Simulation summary

cubic Np₄SO₃ (Pm3̄m), point defect Se_S, 1 in every 4 substituted by PBEsol => net spin moment of the cell 53.99 μB, largest spin moment on one atom 3.191 μB